compound & symmetry & case & theory & remark & result \\
\hline
Zr$_{4}$C$_{3}$ & C2/m & - & r²SCAN & - & net magnetization 0.00 Bohr magnetons per atom \\
copper(II) tetracyanoborate & C2/m & - & r2SCAN+rVV10 & - & shear elastic modulus 9 GPa; E 23 GPa \\
BiMg$_{2}$SbAs$_{2}$Br$_{4}$ & R3m & - & HSE06+D3 & - & calculated smallest valence-to-conduction band separation at the same k-point 1.71 eV; calculated band-gap energy (incl. SOC) 1.05 eV; crystallographic density D$_{x}$ 5.15 g/cm^3; E$_{hull}$ (compound itself excluded from the hull) 84 meV per atom \\
Ca$_{5}$V$_{2}$O$_{10}$ & P2$_{1}$/c & (112) surface & r2SCAN+U & - & surface energy 0.73 J/m^2 \\
ScIr$_{6}$Cu & Fm-3m & - & r²SCAN & the magnetic order is undecided & net magnetization 0.19 Bohr magnetons per atom \\
YMoO$_{3}$ & Pnma & - & r2SCAN+U+rVV10 & - & bulk elastic modulus 190 GPa \\
bismuth monotelluride & R-3m & (0001) surface & r²SCAN & - & surface energy 0.04 J/m^2 \\
Sr$_{2}$Bi$_{2}$O$_{7}$ & Imma & - & r²SCAN & - & shear elastic modulus 65 GPa; E 165 GPa \\
Li2Mo2O7 & P-1 & (001) surface & r2SCAN+U+rVV10 & - & surface energy 0.49 J/m^2 \\
ThCr2Si2-type SrCo2Si2 & I4/mmm & - & r²SCAN & - & crystallographic density D$_{x}$ 5.26 g/cm^3; E$_{hull}$ (compound itself excluded from the hull) -10 meV per atom; atomization energy per atom 4.57 eV atom⁻¹; density of states at the Fermi energy 0.32 per eV per atom \\
Cs$_{2}$AgYBr$_{4}$Cl$_{2}$ & I4/mmm & (101) surface & r2SCAN+rVV10 & - & ionization potential (IP) 6.15 eV \\
CASN & Cc & - & an estimate of Ce³⁺'s light (r2SCAN+U ΔSCF and a learned potential's force constants) & - & estimated Stokes shift for trivalent cerium 0.35 eV; estimated PL linewidth of each Ce(III) doublet component at room temperature 238 meV \\